First-principles data

HSE06 hybrid DFT run on near-interface V_As at the cation-terminated In0.5Ga0.5As(001)/Al2O3 interface, 4.9 Å into the In0.5Ga0.5As from interface 1, the upper cation-terminated (001) face of In0.5Ga0.5As against Al2O3, at a site bonded to 2 Ga + 2 In (remark: one site in one model; a metastable level; not converged with the cell's size; this method missed its lab check) finished: vertical level above valence band of In0.5Ga0.5As (charge +3 to +2) = 0.57 eV, relaxation energy after the vertical transition (charge +3 to +2) = 0.53 eV, vertical level above valence band of In0.5Ga0.5As (charge +2 to +3) = -0.53 eV, relaxation energy after the vertical transition (charge +2 to +3) = 0.56 eV, mass-weighted displacement ΔQ between the charge states (+3/+2) = 9.3 amu^½ Å